Task: estimate the the RPA on formation and cohesion (on r2SCAN's orbitals) result for Si₃B₂₂C₄ (Cm).
Answer: cohesive energy by the RPA 5.72 eV per atom and formation energy by the RPA -0.03 eV per atom

Q: What does the RPA on formation and cohesion (on r2SCAN's orbitals) give for TiMo₂N₄ (Pbcn)?
A: The cohesive energy by the RPA is 6.05 eV per atom.

Task: estimate the the RPA on formation and cohesion (on r2SCAN's orbitals) result for Ti₂NiB₃ (Cmcm).
Answer: cohesive energy by the RPA 5.90 eV per atom

Task: estimate the the RPA on formation and cohesion (on r2SCAN's orbitals) result for CoZn (P4/mmm).
Answer: cohesive energy by the RPA 2.63 eV per atom

Task: estimate the the RPA on formation and cohesion (on r2SCAN's orbitals) result for YZrO₂N (P6₃cm).
Answer: cohesive energy by the RPA 7.09 eV per atom

Q: What does the RPA on formation and cohesion (on r2SCAN's orbitals) give for SrAl₂SiO₃N₂ (P2₁2₁2₁)?
A: The cohesive energy by the RPA is 5.82 eV per atom and the formation energy by the RPA is -2.56 eV per atom.

Q: What does the RPA on formation and cohesion (on r2SCAN's orbitals) give for YCu₄In (P6₃mc)?
A: The cohesive energy by the RPA is 3.60 eV per atom.

Task: estimate the the RPA on formation and cohesion (on r2SCAN's orbitals) result for Mg₂CoRh₅B₂ (P4/mbm).
Answer: cohesive energy by the RPA 5.08 eV per atom

Task: estimate the the RPA on formation and cohesion (on r2SCAN's orbitals) result for Fe₇Al₄Ge₆ (Im-3m).
Answer: cohesive energy by the RPA 3.97 eV per atom and formation energy by the RPA -0.11 eV per atom

Task: estimate the the RPA on formation and cohesion (on r2SCAN's orbitals) result for Zr3Nb2Ge3 (C2/m).
Answer: cohesive energy by the RPA 6.15 eV per atom

Q: What does the RPA on formation and cohesion (on r2SCAN's orbitals) give for TiW4SiB2 (I4/mcm)?
A: The cohesive energy by the RPA is 7.19 eV per atom.

Task: estimate the the RPA on formation and cohesion (on r2SCAN's orbitals) result for Pd2Sn2S15 (P1).
Answer: cohesive energy by the RPA 3.10 eV per atom

Q: What does the RPA on formation and cohesion (on r2SCAN's orbitals) give for BaMg₂O₃ (Immm)?
A: The cohesive energy by the RPA is 4.92 eV per atom and the formation energy by the RPA is -2.93 eV per atom.

Task: estimate the the RPA on formation and cohesion (on r2SCAN's orbitals) result for Zr₃Si (I-4).
Answer: cohesive energy by the RPA 6.13 eV per atom

Task: estimate the the RPA on formation and cohesion (on r2SCAN's orbitals) result for YNiBi (P4/nmm).
Answer: cohesive energy by the RPA 4.34 eV per atom and formation energy by the RPA -0.66 eV per atom

Task: estimate the the RPA on formation and cohesion (on r2SCAN's orbitals) result for SrMg₂Pt (Cmcm).
Answer: cohesive energy by the RPA 3.07 eV per atom and formation energy by the RPA -0.60 eV per atom

Task: estimate the the RPA on formation and cohesion (on r2SCAN's orbitals) result for BeB2C2 (Pmmn).
Answer: cohesive energy by the RPA 5.90 eV per atom and formation energy by the RPA -0.19 eV per atom

Q: What does the RPA on formation and cohesion (on r2SCAN's orbitals) give for LiScO₂ (R-3m)?
A: The cohesive energy by the RPA is 5.80 eV per atom and the formation energy by the RPA is -3.23 eV per atom.

Task: estimate the the RPA on formation and cohesion (on r2SCAN's orbitals) result for AgAlO2 (P63/mmc).
Answer: cohesive energy by the RPA 4.94 eV per atom and formation energy by the RPA -2.22 eV per atom

Q: What does the RPA on formation and cohesion (on r2SCAN's orbitals) give for Y₂PdAs₂ (P6₃/mmc)?
A: The cohesive energy by the RPA is 5.01 eV per atom.

Task: estimate the the RPA on formation and cohesion (on r2SCAN's orbitals) result for Co₂IrB (Pnma).
Answer: cohesive energy by the RPA 5.42 eV per atom

Q: What does the RPA on formation and cohesion (on r2SCAN's orbitals) give for YCoC2 (Amm2)?
A: The cohesive energy by the RPA is 6.09 eV per atom.

Task: estimate the the RPA on formation and cohesion (on r2SCAN's orbitals) result for Ba₃(BO₃)₂ (R-3c).
Answer: cohesive energy by the RPA 5.90 eV per atom and formation energy by the RPA -3.05 eV per atom